Computed values

| compound | symmetry | method | remark | energy of mixing from HgS and PbS in the F-43m structure [meV/atom] |
|---|---|---|---|---|
| cubic Pb3HgS4 | P-43m | PBEsol | doubtful: the cell and its end members may not have kept one structure | 29.40 |
| tetragonal PbHgS2 | P-4m2 | r2SCAN | doubtful: the cell and its end members may not have kept one structure | 32.03 |
| Hg3PbS4 | P-43m | PBEsol | doubtful: the cell and its end members may not have kept one structure | 20.60 |